According to PBEsol, TaMoFe4 (P-3m1) (biaxial ε∥ = -1.2%, (0001) plane) (remark: doubtful) has a calculated band gap of 0.00 eV.
At the PET-OMAD-S+D3(BJ) (machine-learned potential) level, RbCdCl2Br (P4/mmm) (remark: without LO-TO splitting) shows a highest optical phonon frequency at Γ of 266 cm⁻¹.
At the PBEsol level, ScFeC2 (Amm2) shows a ΔHf of -0.35 eV/atom.
At the PBEsol level, Ti2Nb2WRu3 (P4mm) (P4mm-ordered, unlike-pair fraction 17%) shows a volume of 15.1 Å3/atom.
At the B3LYP level, Al6P4SbAs (C222) shows a calculated Eg (direct) of 2.423 eV.
According to PBEsol, Fr3RbAg4 (Pmmm) has a volume of 39.9 Å3/atom.
At the PET-OMAD-S (machine-learned potential) level, Cd2Zn3Ga3 (R32) shows a bulk modulus of 63 GPa.
According to GW (G₀W₀@PBEsol), cubic perovskite LaCuO3 (pressure: 16 GPa) has a calculated band gap of 0.00 eV.